Simulation summary

Formula  Space group  Functional  Wavelength of the reflectance dip [nm]  Reflectivity at the dip [%]
Ga₅Zn₃Ba₂  P-4m2  r2SCAN meta-GGA  470  55
AlPdPr  P-62m  r2SCAN meta-GGA  410  46
Al₂Pd₃NiLa₂  P3m1  r2SCAN meta-GGA  480  41
Ti6Rh2N  P21/c  r2SCAN meta-GGA  480  44
GaPd₄Ca₂As₃  P-4m2  r2SCAN meta-GGA  420  24
SnIn₃Ag₄Sr₂  P-4m2  r2SCAN meta-GGA  420  41
Hf₈C₅  R-3m  r2SCAN meta-GGA  430  36
ordered BaMg₀.₅Zn₁.₅Ge₂  P-4m2  r2SCAN meta-GGA  680  43
PdRh₈  I4/mmm  r2SCAN meta-GGA  420  76
PtRhMoNb  Pmmm  r2SCAN meta-GGA  690  60
Y₃Te₂Se  C2/m  r2SCAN+rVV10  430  14
RhIrCuGa  F-43m  r2SCAN meta-GGA  720  50
ScZr2Ru3  P-3m1  r2SCAN meta-GGA  480  46
Sn₂Zn₂As₃N  C2  r2SCAN meta-GGA  440  34
ZnCu₂PtTi  P2₁/m  r2SCAN meta-GGA  480  50
CuIr₂Ba  R3m  r2SCAN meta-GGA  420  43